Computed values

| compound | case | method | remark | mean net atomic charge (Bader) of added Cl with 1 Al neighbors [e] | mean length of the Cl-Al bonds formed by added Cl with Al coordination number 1 [Å] |
|---|---|---|---|---|---|
| Al$_{2}$O$_{3}$ (amorphous, initially bare) after HCl adsorption to a surface coverage of 2.7 per square nanometer | A = 1.11 nm² per surface cell | r²SCAN+rVV10 | a rebuilt layer, which a real surface needn't reach; one patch of a glass that a learned potential made | -0.82 | 2.137 |